compound & symmetry & method & result \\
\hline
LuHgSeI & Cmcm & r2SCAN+D4 & hole effective mass in the lightest direction 0.24 mₑ; VB1–VB2 splitting at the VBM 1.02 eV; in-plane electron effective mass anisotropy ratio (max/min) 4.5; lightest in-plane electron effective mass 0.29 mₑ \\
Pd6SbTe2 & I4mm & r²SCAN & integrated solar absorptance A_sol of an optically flat surface 38 %; negative of the ratio of the real to the imaginary part of the permittivity at 800 nm 0.37; reflectivity at 800 nm 64 %; light transmittance τ_v of a layer of thickness 10 nm under daylight illumination 33 %; difference in reflectivity between polarization directions at a wavelength of 800 nm 4 points; principal plasma energy ratio ħω_p,mid/ħω_p,max 1 \\
AgCu2S2 & P-421m & r²SCAN & calculated density 5.92 g/cm3; ΔE vs. competing phases 43 meV per atom; E_coh 3.50 eV/atom; Fermi-level density of states 0.81 per eV per atom \\
AsOBr & Pbcm & HSE & calculated direct band gap 3.36 eV \\
Cs2HfO3 & Cmcm & r²SCAN & mean atomic volume 22 Å^3/atom \\
CaTiN2 & P4/nmm & a calculation of effective masses (r2SCAN on HSE06's structure, without spin-orbit coupling) & largest principal effective mass of holes 1.76 mₑ; VB1–VB2 splitting at the VBM 0.00 eV; minimum energy separation to the next conduction band for states near the CBM 1.67 eV; smallest separation ΔE_min to the next band for near-edge hole states 0.00 eV \\
Zr3TcOs2 & P-3m1 & r²SCAN & calculated density 11.88 g/cm3; ΔE vs. competing phases -4 meV per atom; E_coh 7.19 eV/atom; Fermi-level density of states 0.31 per eV per atom \\
AgZn2InSe4 & I-4 & HSE & calculated direct band gap 1.40 eV \\
In(SH)S & Pmn21 & r²SCAN & optical dielectric constant calculated with r2SCAN 5.50 \\
Cs2SiOS2 & C2/m & the Bethe-Salpeter equation (on r2SCAN's bands, from G0W0's gap) & calculated excitation energy of the lowest bright exciton (using the G0W0 quasiparticle gap) 4.87 eV \\
AgTaS2 & P63/mmc & GGA-PBEsol & phonon-limited temperature coefficient of resistivity α (300 K) 0.34 % per K \\
Cu2AlBSe4 & I-42m & r²SCAN & minimum direct band gap in r2SCAN (starting point of the model) 1.01 eV \\